rev-vdW-DF2 predicts that the band of the O-H stretch of weakly hydrogen-bonded OH bonded to Si (one mode per cell) at the reacting site before the step Y-O-H* + HfCl4 → Y-O-HfCl3* + HCl (earlier: YCp3 binds at O-H and loses Cp as CpH, then H2O replaces the grafted group's Cp with OH, releasing CpH (twice)) on α-cristobalite SiO2(101) surface with 4.9 single silanol groups per nm² (cell area 1.6 nm²) (remark: such values missed their lab check in r2SCAN+rVV10; one OH had gained or lost an atom beforehand, which the equation doesn't show) has an ω_harm of 3516 1/cm.